Calculated properties

LAK predicts that NaKFrSb in P3̄m1, no. 164 has a calculated minimum direct band gap of 0.603 eV. rSCAN gives Rb₂GeSb₂ in Ibam, no. 72 (keeping the Rb₂SnSb₂ lattice) a calculated minimum direct band gap of 0.751 eV. PBEsol predicts that Li₃SbS₃ in R3̄, no. 148 has a calculated minimum direct band gap of 2.059 eV. GLLB-SC predicts that ZrAl₄GeS₁₀ in Amm2, no. 38 (biaxially strained by +1% in the (100) plane) has a calculated minimum direct band gap of 1.578 eV. LDA gives AlB₂N₂As in Fmm2, no. 42 a calculated minimum direct band gap of 1.013 eV. PBE0 gives TiAgScSe₄ in Imma, no. 74 (keeping the ScAgZrSe₄ lattice) a calculated minimum direct band gap of 1.318 eV. GW (G0W0@r2SCAN) gives BiInCs₂I₆ in Fm3̄m, no. 225 (biaxially strained by -3% in the (111) plane) a calculated minimum direct band gap of 1.296 eV. DD-PBE0 gives NbScCa₂O₆ in Fm3̄m, no. 225 (keeping the Sr₂ScNbO₆ lattice) a calculated minimum direct band gap of 4.544 eV. RS-DDH predicts that Rb₂KCs₃O₆ in Imm2, no. 44 (biaxially strained by +2.4% in the (001) plane) has a calculated minimum direct band gap of 4.487 eV. optB88-vdW gives W3MoSe4Te4 in Cm a calculated minimum direct band gap of 1.071 eV. evGW@r2SCAN predicts that SiSn in P3̄m1, no. 164 (+2% axial strain along [112̄0] at fixed cross-section) (remark: doubtful) has a calculated minimum direct band gap of 0.626 eV. optB88-vdW gives BaSe₂Mo₂O₁₁ in Cmc2₁, no. 36 (biaxially strained by +0.75% in the (010) plane) a calculated minimum direct band gap of 2.263 eV. SOGGA11 gives chalcopyrite GaAgS₂ in I4̄2d, no. 122 (uniaxial strain ε = +3% along [100]) a calculated minimum direct band gap of 1.435 eV. Experimentally, unstrained GaAgS2 (chalcopyrite, I-42d) has a band gap of 2.7 eV (298 K). HSE06 predicts that HfZr₂S₂Se₄ in P3m1, no. 156 (biaxially strained by -0.75% in the (0001) plane) has a calculated minimum direct band gap of 1.689 eV and a median optical transition energy E_med of 4.326 eV. evGW@r2SCAN gives MoLiRbO₄ in P6₃, no. 173 a calculated minimum direct band gap of 7.676 eV. DD-r2SCANH predicts that TeSeO₄ in Ima2, no. 46 has a calculated minimum direct band gap of 4.946 eV. HISS gives MoCuSe₄ in P1̄, no. 2 (remark: doubtful) a calculated minimum direct band gap of 0.623 eV. PBEsol gives Al5Ga3P4As4 in Cm a calculated minimum direct band gap of 0.380 eV. r2SCANh predicts that Pb₄CdSeTe₄ in Imm2, no. 44 has a calculated minimum direct band gap of 1.681 eV. r2SCAN+rVV10 predicts that Zr₂CaSrO₆ in I4̄2m, no. 121 has a calculated minimum direct band gap of 4.309 eV. SCAN0 predicts that AlGaN2 in P3m1 (+2.4% uniaxial strain along [11-20], other dimensions held) has a calculated minimum direct band gap of 4.542 eV. HSE06 predicts that MoV₂O₈ in Cmm2, no. 35 has a calculated minimum direct band gap of 2.557 eV, an orientationally averaged effective hole mass (harmonic average) of 1.814 m0 and a median optical transition energy E_med of 6.001 eV. GW (G0W0@HSE06) gives AuNCO in Pm, no. 6 a calculated minimum direct band gap of 1.804 eV and a median optical transition energy E_med of 5.139 eV. PBEsol gives SrGeF₆ in R3̄m, no. 166 a calculated minimum direct band gap of 5.469 eV.